rocksalt magnesium oxide, vacancy-sodium pair (VMg–NaMg), ground-state structure at each charge state q / HSE06 (remark: the supercell may bias an open shell's anisotropy; not checked against measurements) / (0/-1) charge transition level above the VBM at -1.5% hydrostatic volume change 0.666 eV / (0/-1) charge transition level above the VBM at +1.5% hydrostatic volume change 0.651 eV / Ev-referenced 0/-1 charge-state transition energy at -2% biaxial strain in the (001) plane, most favourable orientation 0.618 eV / Ev-referenced 0/-1 charge-state transition energy at +2% biaxial strain in the (001) plane, most favourable orientation 0.632 eV / thermodynamic transition level (0/-1) relative to the valence band maximum, uniaxial stress along [110] giving -1% strain, energetically preferred orientation 0.632 eV / thermodynamic transition level (0/-1) relative to the valence band maximum, uniaxial stress along [110] giving +1% strain, energetically preferred orientation 0.610 eV
gas-phase ion-pair formation e⁻ + Si(OH)(OMe)3 → Si(OH)(OMe)2⁺ + OCH3⁻ + e⁻ / r²SCAN-D4//ωB97X-D3(BJ) (remark: not checked against measurements) / thermochemical threshold at 0 K 9.97 eV
a-InGaZnO (In:Ga:Zn = 10:1:1), O atom (bonded to 4 In at 2.07 to 2.31 Å), quenched structure 1, no defects / r²SCAN with semicore states (remark: such values missed their lab check; a learned potential made the glass) / C_Q (e²qQ/h) of ¹⁷O 2.35 MHz
wet-etch step in which aqueous H3PO4 cleaves the Si-H bond on silicon (modeled as the cluster Si(SiH3)3-H), direct reaction in 1 M etchant without forming an adduct, 3 extra explicit solvent waters / ωB97M-V/SMD//B3LYP-D4 (remark: this method missed its lab check; the change with temperature is unreliable) / Gibbs free energy of activation ΔG‡ at 80 °C for the greatest climb from the reactants or any previously reached minimum 127.1 kJ mol⁻¹ / common logarithm of the transition-state theory (TST) rate per bond per second in 1 molar etchant at 80 °C -5.9 / Gibbs free energy of activation ΔG‡ at 160 °C for the greatest climb from the reactants or any previously reached minimum 140.7 kJ mol⁻¹ / common logarithm of the transition-state theory (TST) rate per bond per second in 1 molar etchant at 160 °C -4.0
Heusler Au2ZrIn [Fm-3m], r2SCAN structure / PBEsol / mean Fermi velocity vF 7.86 ×10⁵ m/s
a-SiO2 with OH coverage of 4.1 nm⁻², Si atom (in C3H9OSi; bonded to O and 2 C, and to O of the surface) of the adsorbed product of the step O-H* + SiMe3(OMe) → O-SiMe2(OMe)* + CH4, adsorption density 0.69 nm⁻² / HSE06 ΔSCF on r²SCAN+rVV10 geometries (remark: not checked against measurements; one small patch, and a learned potential made the glass; the surface is metastable, as it has a lower form; the product may have lower forms) / core-level Si 2p3/2 binding-energy shift (relative to Si bonded to O and 3 C in gaseous SiMe3(OMe)) 1.06 eV
diamond cubic Si [Fd-3m], Ge on Si's site next to interstitial Co, charge +1, spin 1, about C2v symmetry, nucleus: Si with 4 Si at 2.35 to 2.36 Å, 4.52 Å from the atom with the most spin, mean of 4 alike / r²SCAN on HSE06 geometries (remark: the isotropic part lacks core polarization) / isotropic hyperfine interaction with the ²⁹Si nucleus -4.29 MHz / anisotropic ²⁹Si hyperfine constant b (A∥ = a + 2b) -0.72 MHz
the reactant complex of the gas-phase ligand exchange Cu(acac)2 + AlH3 → CuH(acac) + AlH2(acac), doublet; acac: acetylacetonate / ωB97X-D3(BJ) / entropy relative to the separated reactants at 298 K and 1 bar -140.2 J/(mol K) / q_Hirshfeld (first reactant fragment) 0.29 e / total spin population on the atoms of the first reactant 1.00
In-Zn-O in the amorphous phase (In:Zn at. ratio 1:3), O atom (neighbours Zn at 1.89 Å (which has 4 O), Zn at 2.07 Å (5 O), In at 2.10 Å (6 O), In at 2.42 Å (6 O); 2.61 Å from the defect) at interstitial H (charge -1; as H on metal; nearest metals Zn at 1.6 Å, Zn at 1.9 Å, In at 2.9 Å, Zn at 3.0 Å and Zn at 3.0 Å) / HSE06 on r²SCAN geometries (remark: such values missed their lab check; a learned potential made the glass; usually not the lowest form at this charge) / C_Q (e²qQ/h) of ¹⁷O 2.50 MHz / electric field gradient asymmetry parameter 0.42
Mo3Si [Pm-3n], O trapped at a vacancy of Mo, O next to 1 Si and 2 Mo / r2SCAN / shortest oxygen-silicon distance 1.73 Å / shortest oxygen-molybdenum distance 2.15 Å / distance from O to the nearest ideal Mo lattice site (vacant) 1.34 Å
ZrO2 (polar orthorhombic Pca2₁) doped with Ca on 3.12% of the cation sublattice and charge-balanced by vacancies on 1.56% of O sites, uniform switching with polar-spacer interchange, (001) film, ε_biax = +1%, one quasirandom Zr31CaO63 cell / r²SCAN+rVV10 / transition-state cell volume normalized per cation site 34.67 Å³ / computed VBM–CBM gap (at the transition state) 4.18 eV
gas-phase abstraction Ta((CH3)3CN)(N(CH3)2)3 + H → Ta(CH3C(CH2)(CH3)N)(N(CH3)2)3 + H2 / ωB97X-D3(BJ) / 298 K reaction entropy at 1 bar 36.4 J/(mol K) / reaction zero-point energy change ΔE_ZPE -12.2 kJ mol⁻¹
4H-silicon carbide, nitrogen-hydrogen pair (N_{i}–H_{i}), 4H polytype, charge +1, Cs symmetry, local vibrational mode: the 3rd highest of 5, mainly a stretch of C-N / r2SCAN / harmonic vibrational frequency 1386 cm-1 / harmonic vibrational frequency with the defect's ¹⁴N replaced by ¹⁵N 1364 cm-1 / harmonic LVM frequency ω with ¹³C instead of ¹²C at one C neighbor 1.09 Å from the defect H atom 1358 cm-1
α-Al2O3 [R-3c], Ru on Al's site, charge -1, no free-carrier scattering, 1e20 defects/cm³, averaged over directions / HSE06 (partly with r²SCAN force constants) + T-matrix and Boltzmann transport (remark: the same calculation in r2SCAN missed its lab check on dopants that give free carriers; the defect's scattering is probably a little low) / κL (300 K, defect IFC perturbation only) 33.0 W/m-K
yttrium replacing hafnium paired with a vacancy of oxygen at the 180-degree domain wall on (010) in polar orthorhombic (Pca21) Hf0.5Zr0.5O2, tetragonal pattern preserved, polar layers aligned, layered cation ordering along c, charge state +1, defect at (0, 0, 0) and (0.25, -0.25, 0.25) in the nonpolar parent cell, 3-fold coordinated O site, one defect per 53 Å² of wall area / r²SCAN+rVV10 (remark: not checked against measurements; uncorrected for its images' field, which can attract the wall) / absolute domain-to-domain energy difference of the defect 0.082 eV
first transition state in the aqueous cleavage of the Ge-Ge bond of GeH2(OH)-GeH3 (a cluster model of germanium) by HF, 3 further explicit waters, etchant at 1 mol/L, associative path; at this point: Ge-F forms and 4 H transfers / ωB97M-V/SMD//B3LYP-D4 / Ge-Ge WBO (bond to leaving group) 0.96 / intrinsic atomic orbital partial charge on the central germanium atom 0.70 e / intrinsic atomic orbital (IAO) charge of the departing germanium 0.24 e / Wiberg bond index of the forming Ge–F bond 0.26